| Formula | Symmetry | System | Theory | Remark | Cell volume per atom [A^3/atom] |
|---|---|---|---|---|---|
| intermetallic AlMoCo₆ | #187 | ε_biax = -0.8% in the (112̄0) plane | SevenNet-l3i5 (machine-learned potential) | - | 11.4 |
| Pt₄Pd₂GeSi₂ | #71 | uniaxial strain ∥ [010]: +1.5% | DFT (PBEsol) | - | 15.6 |
| ZrTaNb2N4 | R-3m | at 8 GPa | PET-OMat-S (machine-learned potential) | - | 11.0 |
| PtRuNi2Si4 | Pm | +0.8% biaxial strain in the (001) plane | r2SCAN meta-GGA | - | 13.4 |
| Sb₂TlP₃ | #187 | - | WC | - | 28.1 |
| sodium lithium sulfide NaLi₂S₃ | #38 | - | DFT-LDA | - | 17.7 |
| intermetallic HfZr₂Ni₃Al₃ | #38 | ε_biax = +4.5% in the (001) plane | MACE-MPA-0 (machine-learned potential) | - | 16.7 |
| intermetallic RhCu | #187 | - | DFT (PBEsol) | - | 12.7 |
| lanthanum iron cobalt silicide La₂FeCoSi₂ | #115 | ε_biax = -1.5% in the (100) plane | PET-OMat-S (machine-learned potential) | - | 19.4 |
| ordered Al₀.₅Ga₁.₅O₃ | #8 | ε_biax = +1% in the (010) plane | PET-OMAD-S (machine-learned potential) | - | 10.4 |
| CaMn₂SbBi | #156 | - | DFT-LDA | - | 23.4 |
| MgCoO2 | Pmn21 | - | rigid-ion Morse (force field) | not the ground state | 12.6 |